At the rev-vdW-DF2 level, P substituting for one Mo atom 0.7 Å beneath the stepped Mo(321) surface shows a height of P above the clean surface's top atoms of -0.77 Å, a displacement of P from the lattice site of 0.15 Å, a distance from P to the nearest Mo of 2.55 Å, a Bader charge of P of -0.86 e and a largest displacement of a host atom of 0.14 Å.
At the rev-vdW-DF2 level, substitutional P at the Nb site 1.2 Å below the Si-terminated NbSi$_2$(10$\bar{1}$2) surface (relaxed P position: off-site) shows a height of P above the clean surface's top atoms of 0.09 Å, a displacement of P from the lattice site of 2.29 Å, a distance from P to the nearest Si of 2.25 Å, a distance from P to the nearest Nb of 2.56 Å, a Bader charge of P of -0.90 e and a largest displacement of a host atom of 1.16 Å.
At the rev-vdW-DF2 level, atomic P on the Al/Rh-terminated RhAl(110) surface (1.3 P atoms/nm², most stable site) shows a height of P above the clean surface's top atoms of 1.51 Å, a distance from P to the nearest Al of 2.32 Å, a distance from P to the nearest Rh of 2.62 Å and a Bader charge of P of -0.99 e.
At the rev-vdW-DF2 level, P in place of one Si atom 4.5 Å below the Si-terminated hexagonal MoSi2(10-11) surface shows a height of P above the clean surface's top atoms of -4.53 Å, a displacement of P from the lattice site of 0.01 Å, a distance from P to the nearest Mo of 2.55 Å, a distance from P to the nearest Si of 2.60 Å, a Bader charge of P of -0.71 e and a largest displacement of a host atom of 0.06 Å.